Calculated properties

Formula, Space group, System, Functional, Remark, Result
HfO₄Zr, Pc, "pair made of a scandium-on-hafnium substitution and a scandium-on-hafnium substitution, polar orthorhombic phase, Hf and Zr in alternate (001) planes, charge 0, atom: Sc with 7 O at 2.02 to 2.26 Å, part of the defect", r2SCAN ΔSCF, "such values missed their lab check, which had only other elements", Sc 2p binding energy minus that of scandium substituting for hafnium in charge state -1 -0.03 eV; initial-state contribution to the Sc 2p core-level shift relative to substitutional Sc on the Hf site in charge state -1 -0.07 eV; final-state contribution to the Sc 2p core-level shift relative to Sc on the Hf site in charge state -1 0.04 eV
cubic Sc2O3, Ia-3, "Al on Sc's site next to interstitial H, charge +1, on the Sc site with 6 O at 2.12 Å, atom: Sc with 6 O at 2.06 to 2.24 Å and 1 H at 2.18 Å, 2.2 Å from the defect", HSE06 ΔSCF on r2SCAN geometries, "such values missed their lab check, which had only other elements", Sc 2p BE shift referenced to the same crystallographic site in the pristine host 0.28 eV; Sc 2p XPS chemical shift vs. the mean of all scandium sites in the defect-free crystal 0.25 eV